Computed values

Ag2Cu4AsPS8 (space group Pm) by HSE06 → median energy of optical excitations 6.279 eV, mixing energy relative to AgCu2PS4 and AgCu2AsS4 in the Pmn21 structure 1.452 meV per atom
magnesium gallium tin oxide (Mg3Ga2SnO8) (space group Cm), neutral Sn interstitial, pure-element reservoirs, 28-atom supercell by MACE-MPA-0 (machine-learned potential) → formation energy 6.21 eV
Pd8Si2S (space group C2/m) by r²SCAN → ΔEf -0.49 eV per atom
Ag-Cu compound Ag2Cu3 (space group P4/mmm), (101) slab, 8.3 Å thick layer by MS1 (remark: doubtful: it includes the strain energy of another functional's geometry) → γ_surf 1.36 J m-2
hafnium zirconium carbide (Hf4ZrC4) (space group I4/m), Si atom occupying a C lattice site, sublattice concentration 1/16 by GGA-PBEsol → DOS within ~0.4 eV of EF 0.293 states/eV per atom
iron zinc antimonide (Fe3ZnSb8) (space group P2/m), Sn atom occupying a Sb lattice site (site 2 of 4), sublattice concentration 1/16 by GGA-PBEsol → DOS within ~0.4 eV of EF 0.579 states/eV per atom, spin polarisation near the Fermi level -8.69 %, total spin moment per cell 3.55 Bohr magnetons, largest local spin magnetic moment μ_spin 0.793 Bohr magnetons
ordered BeSe0.5Te0.5 (space group P-4m2), neutral missing Se atom, 32-atom supercell by MS1 → theoretical largest Eg near the Fermi energy 1.943 eV, theoretical highest occupied to lowest unoccupied eigenvalue gap 1.943 eV
copper tin bismuth telluride (CuSnBiTe3) (space group P2_1/m), (010) slab, 8.5 Å thick layer by HSE06 → theoretical lowest direct bandgap 1.565 eV
Sc5PtNi4 (space group P4/mmm), neutral Sc vacancy (site 3 of 3), 40-atom cell by GGA-PBEsol → DOS within ~0.4 eV of EF 0.661 states/eV per atom
MgBe2S3 (space group Cc) by DD-r2SCANH → theoretical largest Eg near the Fermi energy 4.764 eV, theoretical highest occupied to lowest unoccupied eigenvalue gap 4.764 eV
Mn-Pd-Al compound MnPd4Al5 (space group P4/mmm), (110) slab, 4.3 Å thick layer by PBEsol+DMFT → max. long-lived d moment (PM state) 3.679 Bohr magnetons, largest instantaneous d-electron local moment 3.788 Bohr magnetons
Y-Pd-Al compound Y3Pd2Al (space group P4/mmm), (101) slab, 9.9 Å thick layer by PET-OMAD-S (machine-learned potential) → γ_surf 1.41 J m-2
Cs2NbOCl5 (space group I4mm), neutral missing Cl atom (site 2 of 2), 36-atom supercell by DD-r2SCANH → theoretical largest Eg near the Fermi energy 2.712 eV, total spin moment per cell 1 Bohr magnetons, largest local spin magnetic moment μ_spin 0.814 Bohr magnetons
Pt-Pd-Al compound Pt2PdAl (space group P4/mbm) by HSE06 → DOS within ~0.4 eV of EF 0.439 states/eV per atom
Zr-Ti-Ag compound ZrTiAg (space group P4/nmm), (001) slab, 9.3 Å thick layer by GGA-PBEsol → workfunction 4.34 eV
Co-Ni-Cu-Al compound CoNiCu3Al5 (space group P4mm) by GGA-PBEsol (remark: without LO-TO splitting) → highest phonon wavenumber at q = 0 (without LO–TO splitting) 381 cm-1
PdZn5 (space group Amm2), (010) surface, 7.0 Å film by HSE06 (remark: doubtful: it includes the strain energy of another functional's geometry) → γ_surf 1.01 J m-2
Cu2ZnSiSe4 (space group Pmn2_1), Ag atom occupying a Si lattice site, sublattice concentration 1/4 by MACE-MPA-0 (machine-learned potential) → substitutional energy 1.74 eV
potassium praseodymium telluride (KPrTe2) (space group R-3m), (11-20) slab, 4.6 Å thick layer by GGA-PBEsol → largest local spin magnetic moment μ_spin 2.061 Bohr magnetons
Y4BiTe2S (space group Imma) by GGA-PBEsol → ΔEf -1.37 eV per atom
Pd2Ag2Al (space group I4/mmm), neutral Pd vacancy, 25-atom cell by r²SCAN → DOS within ~0.4 eV of EF 0.269 states/eV per atom
Hf3S4Te2 (space group P3m1), Ta substituting for Hf (site 2 of 3), 1 in 12 by r2SCAN+D3(BJ) → DOS within ~0.4 eV of EF 0.266 states/eV per atom
Cs2Rb2Ag3AuS2Se2 (space group P1) by GGA-PBEsol (remark: doubtful: it relaxed to a cell whose proportions differ from the given one's by over 8%) → mean atomic volume 36.1 Å3/atom
Sr-Mg-Au-Ag compound SrMgAuAg (space group R3m) by HSE06 → DOS within ~0.4 eV of EF 0.381 states/eV per atom
Ti-Co-Al compound TiCoAl2 (space group R3m), (11-20) slab, 4.3 Å thick layer by GGA-PBEsol → workfunction 3.95 eV
ordered Cs0.5Na2.5As (space group Immm) by GGA-PBEsol → mean atomic volume 32.5 Å3/atom
Li2ZnGeO4 (space group Pmn2_1) by LDA (remark: doubtful: it includes the strain energy of another functional's geometry) → ΔEf -2.11 eV per atom
CrB (space group Cmcm), (100) surface, 8.7 Å film by HISS → theoretical bandgap energy 0.00 eV; vs experimental value: bulk CrB (orthorhombic, Bf type, Cmcm): band gap = 0 eV (metallic, no gap)
HfNbCN (space group P3m1) by r²SCAN → DOS within ~0.4 eV of EF 0.317 states/eV per atom
barium lead aluminum oxide (BaPbAl4O8) (space group Pm) by r²SCAN → ρ_calc 4.724 g/cm3, mean nearest-neighbour (NN) spacing 1.856 Å, lattice constant a 5.132 Å, unit-cell edge length b 8.604 Å, unit-cell parameter c 5.284 Å, interaxial angle β in the conventional cell 119.0 deg
La-Ru-Sn compound LaRuSn3 (space group I4mm), (100) slab, 4.7 Å thick layer by r²SCAN → workfunction 3.95 eV
sodium silver iodide (Na4AgI5) (space group R-3m), (11-20) slab, 8.9 Å thick layer by r2SCAN+rVV10 → theoretical bandgap energy 3.32 eV